DFT results

Formula  Space group  Case  Theory  Result
BaZn(CO3)F2  P63/m  (0001) surface, ending in F over Ba, from the bulk band edges  HSE06  electron affinity -0.07 eV
Rh1 Sr2 Zn1  R3m, #160  -  r2SCAN+rVV10  volume 31.9 Å³ per atom